First-principles data

Task: estimate the RPBE result for one adsorbed C atom on an Ir(110) substrate (remark: not checked against measurements).
Answer: adsorption energy referenced to the isolated gas-phase atom (negative if bound) -6.995 eV